formula, space group, method, GH [GPa], Young's modulus (Voigt–Reuss–Hill average) [GPa], highest Γ-point phonon frequency of the simulation cell [cm^-1], CuTi2Sb3–CuTi2P3 mixing energy (P-4m2 endmembers as reference) [meV/atom], VRH Poisson's ratio, polycrystalline longitudinal elastic wave velocity vl [km s⁻¹]
Cu2Ti4SbP5, Fmm2, PET-OMAD-S (machine-learned potential), 63.40, 164.0, 350.7, 74.38, 0.293, 6.239